Calculations on ZrPbSi2O8 in P2/c with r2SCAN+rVV10 yield a formation enthalpy of -2.7 eV/atom.